Calculated properties

HSE06-D3(BJ)//r2SCAN+rVV10 with a CCSD(T) cluster correction run on α-cristobalite SiO2(101) with 4.9 NH2 per nm², etch step (*O)3Si(NH2) + HF(g) + H2O(g) → (*O)2SiF(NH2) + *OH + H2O(g) (HF breaking the Si-O back bond, with H2O as the proton's relay), 1.63 nm² cell (remark: not checked against measurements; the surface is metastable, as it has a lower form) finished: co-adsorption energy of both molecules before reaction (negative if bound) = -1.15 eV, reaction energy (from the separated reactants to the separated products) = 0.54 eV, reaction energy (from the separated reactants to the adsorbed products, before desorption) = -0.05 eV
HSE06-D3(BJ)//r2SCAN+rVV10 with a ωB97M-V cluster correction run on β-Si3N4(0001) with 6.0 Cl and 6.0 NH per nm², etch step (*N)2(*NH)SiCl + HCl(g) + H2O(g) → (*N)2SiCl2···*NH2 + H2O(g) (HCl adding across the Si-N back bond (to *NH), with H2O as the proton's relay), 1.50 nm² cell (remark: not checked against measurements) finished: co-adsorption energy of both molecules before reaction (negative if bound) = -0.53 eV, reaction energy (from the separated reactants to the separated products) = 1.80 eV